DFT results

Q: What does r2SCAN+rVV10 give for the reaction SiH2* → SiH* + H* (decomposition of an adsorbed fragment; the group's H moves to a surface Ge atom that is bonded to its site) bridging neighbouring atoms of two dimers in one row (Ge and Ge) on otherwise unpassivated Si(001)-(2×1) with Ge in the topmost layer (2.36 nm² cell) (remark: the reference surface relaxed to a lower form)?
A: The H-Ge distance at the transition state (a bond that the reaction forms) is 1.69 Å, the Si-H distance at the transition state (a bond that the reaction breaks) is 2.02 Å and the lower bound on the transition state's imaginary frequency is 571 cm-1.

Q: What does r2SCAN+rVV10 give for the reaction BH* → B* + H* (decomposition of an adsorbed fragment; the group's H moves to a surface Ge atom that is bonded to its site) bridging neighbouring atoms of two dimers in one row (Ge and Ge) on (001)-(2×1) surface of Ge, clean away from the reaction site (2.56 nm² cell) (remark: other bonds change too; the surface rearranged as it relaxed)?
A: The H-Ge distance at the transition state (a bond that the reaction forms) is 1.63 Å, the B-H distance at the transition state (a bond that the reaction breaks) is 1.85 Å and the lower bound on the transition state's imaginary frequency is 751 cm-1.

Q: What does r2SCAN+rVV10 give for the reaction PH2* → PH* + H* (decomposition of an adsorbed fragment; the group's H moves to a surface Ge atom that is three or more bonds from its site, and its P atom bonds to a surface Sn atom that is bonded to its site) at the two atoms of one dimer (Ge-PH2 and Sn-H) on (001)-(2×1) surface of Ge, clean away from the reaction site (2.56 nm² cell)?
A: The H-Ge distance at the transition state (a bond that the reaction forms) is 1.86 Å, the P-Sn distance at the transition state (a bond that the reaction forms) is 2.93 Å, the P-H distance at the transition state (a bond that the reaction breaks) is 1.88 Å and the lower bound on the transition state's imaginary frequency is 1021 cm-1.